First-principles data

the Boltzmann equation for a metal (r²SCAN, scaled by Ziman's formula, with PBEsol's spin-orbit correction) run on Hf4N3 (space group R-3m) finished: Ziman resistivity ρ_e-ph at T = 77 K (r²SCAN plus SOC correction, if any) = 4.32 μΩ·cm
r2SCAN run on rhombohedral Th2Fe7 finished: formation energy = 0.04 eV/atom
r²SCAN+rVV10 run on Sc5Te4 (space group #87), (210) face finished: vacuum work function = 3.21 eV
r²SCAN+U run on CaCu2Sc2O6 (space group #12) finished: density ρ = 4.65 g/cm³, energy above the lowest-energy combination of other phases = 273 meV atom⁻¹